Computed values

## the gas-phase reaction CH3CH(CH3)NCCHNC(CH3)CH3 → CH3C(CH3)NCHCN + CH3CHCH3
a collision-limit estimate on PBE0-D3(BJ) with Lindemann falloff results
remark: not checked against measurements
upper bound on the rate constant as log10(k/s⁻¹), 300 °C, 100 Pa N2: 3.8

## clean (0001) facet of Co, reaction Ru(tmm)(CO)3 → Ru(tmm)(CO)2* + CO* (Ru(tmm)(CO)3 = tricarbonyl(trimethylenemethane)ruthenium), 0.84 nm² supercell, gas pressure 10 Pa
transition-state theory on optB88-vdW//r2SCAN+rVV10 results
remark: r2SCAN+rVV10 missed its lab check on sticking probabilities; the adsorbed molecule has a nearly broken bond
log10 of the first-order rate constant for reaction of the adsorbed species, in s⁻¹, at 250 °C: 10.7

## W(100) without adsorbates, one impact of a neutral 8 eV He atom, θ = 0° from the surface normal, impact parameters b1 = 1.65 Å and b2 = 1.80 Å (both top-layer W), T_slab = 0 K, depth = 0 at the topmost host atom, negative above
r2SCAN molecular dynamics results
remark: one trajectory, not a mean
slab kinetic energy at 89.6 fs: 0.23 eV

## gas-phase dissociation SbCl2(NHMe) → SbCl(NHMe) + Cl
PBE0-D3(BJ)//ωB97X-D3(BJ) results
remark: not checked against measurements
BDE at 0 K: 3.49 eV

## Rh(CH3)Cl2* → RhCl2* + CH3* on Al/Rh-terminated RhAl(110)
rev-vdW-DF2 results
remark: this method missed its lab check
activation energy from the adsorbed reactant: 0.67 eV

## α-Ga2O3 (R-3c), Fe on Ga's site, neutral, 5 unpaired electrons, 1e20 defects/cm³, averaged over directions
HSE06 (partly with r2SCAN force constants) + T-matrix and Boltzmann transport results
remark: the same calculation in r2SCAN missed its lab check; leaves out scattering by the defect's spin or reorientation
lattice thermal conductivity at 300 K with defect scattering from the mass difference only: 14.6 W m-1 K-1
κL (300 K, defect IFC perturbation only): 14.6 W m-1 K-1

## aqueous cleavage of the Si-N bond of Si(OH)3-NHSiH3 (a cluster model of silicon nitride) by HO2⁻ (keeping its O-O bond), microsolvated by 3 extra waters, 1 mol/L etchant, associative route
LC-ωPBE-D3(BJ)/SMD//B3LYP-D4 results
remark: this method missed its lab check; ωB97M-V's Si-N barriers are far below those from measured etch rates
Gibbs free energy of activation ΔG‡ at 25 °C for the greatest climb from the reactants or any previously reached minimum: 51.8 kJ/mol
log10(k_Eyring/s⁻¹) per bond at 25 °C with 1 mol/L etchant: 3.7

## product complex for the gas-phase ligand-exchange reaction PtF6 + AlH(CH3)2 → PtHF5 + Al(CH3)2F, triplet state
PW6B95-D3(BJ)//ωB97X-D3(BJ) results
remark: not checked against measurements; strong spin-orbit coupling is left out
enthalpy relative to the separated reactants at 298 K: -619.0 kJ/mol

## gas-phase reaction In(nacnac)3 → In(nacnac)2 + nacnac, nacnac: N,N'-dimethyl-2,4-pentanediiminato
a collision-limit estimate on ωB97M-V//PBE0-D3(BJ) results
remark: not checked against measurements
upper bound on log10(k∞/s⁻¹) at 200 °C: -15.9
upper bound on log10(k∞/s⁻¹) at 300 °C: -9.1
upper bound on log10(k∞/s⁻¹) at 400 °C: -4.4

## hexagonal gallium mononitride, gallium vacancy (VGa), spin-3/2 defect with charge 0 in a roughly C_3v configuration
r2SCAN on HSE06 geometries results
total spin population on the Ga atoms: -0.06 electrons
total spin population on the N atoms: 3.06 electrons

## amorphous SiBCN with 8% H (modelled as Si28B24N54C8H10), reaction Si-C + H2O → Si-OH + H-C of one molecule with one Si-C bond, at one 1.93 Å bond picked for a low transition state, with the attacked Si bonded to 3 N and 1 C, and the leaving C to 2 B and 2 Si at angles of 95°, 112° and 129° to the bond
r2SCAN+rVV10 results
remark: not checked against measurements; the glass is a bond-switching model; this glass's gap and easiest reactions may be those of defects
ΔE(free molecule + empty glass → pre-reaction complex): -0.73 eV

## Si–N bond cleavage in Si(NH2)3-NHSi(CH3)3 (a cluster model of SiCN) by HF together with H3O⁺ in aqueous solution, 3 additional explicit water molecules, 1 M preassociated etchant, associative pathway
LC-ωPBE-D3(BJ)/SMD//B3LYP-D4 results
remark: this method missed its lab check; the change with temperature is unreliable; probably overstates the barrier, as another protonated group would leave first; ωB97M-V's Si-N barriers are far below those from measured etch rates
log10 k (Eyring, per bond, k in s⁻¹, 80 °C, 1 M preassociated etchant): 4.5

## Ti3AlC–monoclinic HfO2–Ti3AlC junction with all three layers (001)-oriented, O atom (bonded to 1 Al at 1.87 Å and 2 Hf at 2.02 to 2.21 Å; 1.7 Å into the monoclinic HfO2(001) from the electrode's outer plane) in a stack
r2SCAN ΔSCF results
remark: atoms' shifts narrowly missed their lab check; one small model of the interface; the stack's own moments are left out; the oxide's binding energies are probably too high
binding energy of the oxygen 1s core level from the Fermi energy, calibrated using one experimental line: 531.03 eV

## first intermediate in the aqueous cleavage of the Ge-Ge bond of GeH(GeH3)F-GeH3 (a cluster model of germanium) by F⁻, 3 further explicit waters, etchant at 1 mol/L, associative path; at this point: adduct
ωB97M-V/SMD//B3LYP-D4 results
Wiberg bond index (WBI) for the Ge-Ge bond to the departing group: 0.96
q_IAO(central Ge): 0.64 e
IAO charge on the leaving Ge: 0.27 e

## non-crystalline Si3N4 with 4.3 surface NH2 and 4.3 surface NH per square nanometer, H2O adsorbed on a full inhibitor layer of benzotriazole (bound by benzotriazole + NH2* → C6H4N3* + NH3; 3.4 per nm²), 1.16 nm² supercell, gas pressure 10 Pa
transition-state theory on rev-vdW-DF2//r2SCAN+rVV10 results
remark: r2SCAN+rVV10 missed its lab check on layers' densities and losses; one patch of a glass that a learned potential made; the slab has a lower form
log10 θ_mol,eq (fractional, non-reactive) at 250 °C: -6.5

## bare Ru(0001) versus amorphous SiO2 with 4.1 OH per nm², initial uptake of bis(ethylcyclopentadienyl)ruthenium after the inhibitor acetic acid (100 Pa; a layer with a one-molecule gap in each cell wherever it stays), precursor at 10 Pa
transition-state theory on r2SCAN+rVV10 (no better than guessing on published processes) results
remark: this method missed its lab check on sticking probabilities; first steps on ideal surfaces, not a film's selectivity; one patch of a glass that a learned potential made; the slab has a lower form; this approach missed its lab check on selectivity; uptake on Ru(0001) is rough
log10 of the relative uptake rate on Ru(0001) versus SiO2 at 150 °C: 15.9
log10 of the relative uptake rate on Ru(0001) versus SiO2 at 250 °C: 12.9